r2SCAN meta-GGA run on hexagonal Th3PtCd5 (P-6, #174) finished: volume = 24.9 Å³ per atom
Boltzmann equation in PET-MAD, on a structure that the potential relaxed and DFT didn't run on rhombohedral Cs3BiSe4 (R3c, #161), temperature: 300 finished: mean lattice thermal conductivity at 300 K by the Boltzmann equation in a learned potential = 0.23 W/(m K), lattice thermal conductivity in its best direction at 300 K by the Boltzmann equation in a learned potential = 0.24 W/(m K), lattice thermal conductivity in its worst direction at 300 K by the Boltzmann equation in a learned potential = 0.22 W/(m K), ratio of the best direction's lattice thermal conductivity to the worst's at 300 K by the Boltzmann equation in a learned potential = 1.07, mean lattice thermal conductivity with one isotope of each element at 300 K by the Boltzmann equation in a learned potential = 0.23 W/(m K), mean width of the phonons, as a share of their frequency, at 300 K by the Boltzmann equation in a learned potential = 7.1 %